Q: What does HSE06+MBD-FI (on r2SCAN+rVV10's structures) give for tetradymite Bi₂Te₂S (scheme: MBD-FI, parts: layers)?
A: The exfoliation energy in HSE06+MBD-FI is 14.0 meV/Å².

Q: What does HSE06+MBD-FI (on r2SCAN+D4's structures) give for Hg2 O4 Si1 [No. 70] (scheme: MBD-FI, parts: layers)?
A: The exfoliation energy in HSE06+MBD-FI is 39.0 meV/Å².

Task: estimate the HSE06+MBD-FI (on r2SCAN+rVV10's structures, with its gain from restacking) result for I4 Mn1 Sn1 [No. 12] (scheme: MBD-FI, parts: layers).
Answer: exfoliation energy in HSE06+MBD-FI 9.5 meV/Å²

Q: What does HSE06+MBD-FI (on r2SCAN+rVV10's structures) give for AlGeTe [R-3m] (scheme: MBD-FI, parts: layers)?
A: The exfoliation energy in HSE06+MBD-FI is 12.7 meV/Å².